Computed values

| compound | space group | case | method | remark | result |
|---|---|---|---|---|---|
| Al₂Ge₂O₇ | #12 | - | r²SCAN+D3(BJ) | without LO-TO splitting | maximum zone-center phonon frequency (no LO-TO splitting) 1149 cm⁻¹ |
| BSi2Sb | I-42d | on the lattice of BSi2As | vdW-DF2 | - | computed band gap Eg 0.00 eV |